Simulation summary

[rev-vdW-DF2] SiHC(CH3)(NCH3)2/NiSi(010) (Ni/Si-terminated, axis convention b < a < c): intra-adsorbate Si–H bond length = 1.51 angstrom
[rev-vdW-DF2] SiH3Cl adsorbed on Cl-precovered (9.5 nm⁻²) Si-terminated NiSi2(111), slab cell with a surface area of 1.15 nm² (remark: the surface itself rearranges): intra-adsorbate Si–H bond length = 1.49 angstrom, intra-adsorbate Si–Cl bond length = 2.07 angstrom